With LDA, we obtain for a sheet of alpha-GeSe (Pnma) (3 layers) a cleavage energy of 0.42 J/m2. Calculations on a (100)-oriented surface of Ti3NbN4 (I4/mmm, No. 139) (film 6.4 angstroms in thickness) with PBE yield a mean distance to the nearest neighbour of 2.068 Å, a distance between the film's outermost nuclei of 4.507 Å and a shortest distance between two atoms of 1.995 Å. Calculations on CuAu-ordered GaSb0.5As0.5 with PBEsol yield a bulk modulus of 59 GPa. With rVV10, we obtain for Ge2SSe (Pmc21) a volume of 23.7 Å³/atom. With PBE, we obtain for LaFePtSi2 (I-4m2, No. 119) a formation energy of -0.84 eV/atom. Calculations on InGa5P3As3 (P31m, No. 157) with HSE06@PBE yield a computed band gap of 1.08 eV. With r²SCAN, we obtain for the (10-10) surface of C14 ScMn2 (P63/mmc) (12.6 Å film) (remark: doubtful) a density of states within about 0.2 eV of the Fermi level of 0.910 states/eV per atom. With PBEsol, we obtain for HfSi2N4 (I-42d, No. 122) a volume of 10.3 Å³/atom. With PBE, we obtain for anti-K2NiF4-type Ca4Sb2O a mean electron effective mass of 0.22 m_e. With PBE+D3(BJ), we obtain for W3MoSe4Te3S (Pm) a density of 9.052 g/cm³, a mean distance to the nearest neighbour of 2.548 Å, a lattice constant a of 5.759 Å, a lattice constant b of 3.340 Å, a lattice constant c of 13.15 Å and a β of the conventional cell of 90.32 °. Calculations on a neutral vanadium antisite on the Si site (site 1 of 2) in VTi3Si4 (Pmmm, No. 47) (vs. pure elements, 32 atoms/cell) with PET-OMat-S (machine-learned potential) yield a formation energy of 0.39 eV. Calculations on Ga substituting for Si (12-fold site) in TaTi5C4Si2 (P3m1) (16.7% Ga) with r²SCAN yield a density of states within about 0.4 eV of the Fermi level of 0.297 states/eV per atom.